{"formula": "alpha-GeSe", "sg": "Pnma", "case": "Sn on Ge's site", "xc": "DD-RSH-CAM", "distance from the Sn atom to its nearest neighbour, Se (charge 0) [Å]": 2.73, "displacement of the Sn atom from the lattice site (charge 0) [Å]": 0.20}